DFT results

potassium tin bromide (KSn$_{2}$Br$_{5}$) (space group I4/mcm, no. 140), (102) facet; r2SCAN+rVV10; E$_{vac}$ − E$_{VBM}$: 6.29 eV
Al2GeS (space group I-42d), (110) surface; r²SCAN; E$_{vac}$ − E$_{VBM}$: 5.22 eV
ZrF$_{4}$·3H$_{2}$O (space group P$\bar{1}$, no. 2), (101) facet; r2SCAN+rVV10; E$_{vac}$ − E$_{VBM}$: 8.40 eV
MgGa2HfN4 (space group R-3m), (01-12) surface; r²SCAN; E$_{vac}$ − E$_{VBM}$: 4.54 eV
CaAs2O6 (space group P63/mcm), (10-14) surface; r²SCAN; E$_{vac}$ − E$_{VBM}$: 7.44 eV
CsGeBi (space group C222$_{1}$, no. 20), (100) facet; r²SCAN; E$_{vac}$ − E$_{VBM}$: 3.27 eV
LiCrTe$_{2}$O$_{6}$ (space group I$\bar{4}$2d, no. 122), (100) facet; r2SCAN+U; E$_{vac}$ − E$_{VBM}$: 5.40 eV
lanthanum bismuth oxide (La$_{2}$BiO$_{2}$) (space group Ibam, no. 72), (213) facet; r²SCAN; E$_{vac}$ − E$_{VBM}$: 3.11 eV
silver cobalt platinum oxide (AgCoPtO$_{4}$) (space group Imma, no. 74), (110) facet, ISPIN = 1; r²SCAN; E$_{vac}$ − E$_{VBM}$: 5.03 eV
cesium mercury gallium telluride (CsHgGaTe$_{3}$) (space group C2/c, no. 15), (001) facet; r²SCAN; E$_{vac}$ − E$_{VBM}$: 4.29 eV
magnesium titanium nitride (MgTiN$_{2}$) (space group I$\bar{4}$2d, no. 122), (110) facet; r2SCAN+rVV10; E$_{vac}$ − E$_{VBM}$: 4.51 eV
Cd$_{2}$LaKTe$_{2}$S$_{2}$ (space group P$\bar{3}$m1, no. 164), (01$\bar{1}$3) facet; r2SCAN+rVV10; E$_{vac}$ − E$_{VBM}$: 4.16 eV